Simulation summary

DFT-PBEsol gives the (110) surface of YScN2 (P4/mmm) (9.4 Å film) a γ_surf of 1.04 J/m². DFT-PBE gives the (110) surface of Al2Cu (Immm) (4.5 Å film) a γ_surf of 0.78 J/m². DFT-PBEsol predicts that an In2CS(11-20) slab (P3m1, #156) (7.6 Å thick layer) has a γ_surf of 0.84 J/m². EAM (force field) gives a TiNiCu(110) slab (I4mm, #107) (4.4 Å thick layer) a γ_surf of 1.62 J/m². EAM (force field) gives a B2 nickel monoaluminide(110) slab (Pm-3m, #221) (4.0 Å thick layer) a γ_surf of 1.88 J/m². DFT-r2SCAN gives a TiV4Si3(101) slab (I4/mcm, #140) (4.2 Å thick layer) (remark: doubtful: it includes the strain energy of another functional's geometry) a γ_surf of 2.16 J/m². PET-OMat-S (machine-learned potential) gives a Fe6Co5Ni(010) slab (Cmmm, #65) (17.8 Å thick layer) a γ_surf of 2.28 J/m². PET-OMAD-S (machine-learned potential) predicts that a WMoN2(11-20) slab (P3m1, #156) (8.7 Å thick layer) has a γ_surf of 1.60 J/m².